Computed values

* rock-salt HfN(001) slab, 13.5 Å thick film: r2SCAN D(E) averaged from about 0.2 eV below to about 0.2 eV above EF 0.266 states/eV per atom
* Hf₃Zr₂S₁₀ [C2/m]: PET-MAD-S 1.6+D3(BJ) (machine-learned potential) GH 24.47 GPa, modulus of elasticity (Hill average) 60.52 GPa, polycrystalline Poisson's ratio ν (Hill average) 0.236